Computed values

* amorphous In-Ga-Zn oxide (In:Ga:Zn = 1:4:1), O atom (bonded to 1 In, 1 Ga and 1 Zn at 1.79 to 2.26 Å), defect-free, quenched sample 5: LAK on r²SCAN geometries (remark: such values missed their lab check; a learned potential made the glass) quadrupole coupling C_Q of ¹⁷O 5.16 MHz
* amorphous In-Ga-O with In:Ga = 1:2, O atom (bonded to 3 Ga; 3.12 Å from the defect) at interstitial H (charge +1; as a hydroxyl; nearest metals Ga at 2.5 Å, Ga at 2.7 Å, Ga at 2.7 Å, In at 2.7 Å and Ga at 3.3 Å): DFT-r2SCAN (remark: not checked against measurements; a learned potential made the glass; without the cell's charged background, about 0.2 eV higher per unit of positive charge; with the core hole its sign may differ) initial-state O 1s binding-energy shift (relative to its element's mean in the defect-free film) 0.52 eV, initial-state O 1s binding-energy shift (relative to the same atom without the defect) -0.07 eV